Computed values

[r2SCAN+rVV10] Na2Sn3S4 (R-3m): G-modulus = 20 GPa, Young's modulus = 53 GPa